Calculated properties

When Si1 Ta3 (space group No. 139) is calculated with WC (remark: doubtful), the mean Fermi velocity is 3.020 10⁵ m/s.

We ran HSE06 on vanadium diselenide (VSe2) (space group No. 61) (on the lattice of HfSe2) and found that its largest spin moment on one atom is 1.997 μB.

When Hf1 Pt1 Se6 Zr1 (space group No. 156) (+1.12% shear strain between [11-20] and [1-100]) is calculated with r2SCAN+D3(BJ), the mean distance to the nearest neighbour is 2.617 Å, the shortest distance from Zr to its first shell of neighbours is 2.676 Å and the longest distance from Zr to its first shell of neighbours is 2.686 Å.

When plattnerite (lead dioxide) (+1.5% biaxial strain in the (110) plane, other dimensions held) is calculated with SG4, the lowest optical phonon at the zone centre (negative if imaginary) is 57.26 cm⁻¹.

When Au2 Ga2 Se3 Te1 (space group No. 5) is calculated with PBEsol, the volume is 25 Å³ per atom.

We ran N12-SX on HfMoS3Te (space group P3m1) (at 2 GPa) and found that its calculated band gap is 0.0 eV.

We ran PBEsol on TiSnS4 (space group I-4) and found that its mean electron mass is 0.64 electron masses.

We ran HSE06 on Cd1 Mg1 Te3 Zn1 (space group No. 8) and found that its volume is 33 Å³ per atom.